[DFT (LDA)] ordered Bi₂Te₀.₅Se₂.₅ in Cm, No. 8 (remark: doubtful: it includes the strain energy of another functional's geometry): ΔE_mix vs. R3̄m Bi₂Te₃ and R3̄m Bi₂Se₃ = -2.030 meV atom⁻¹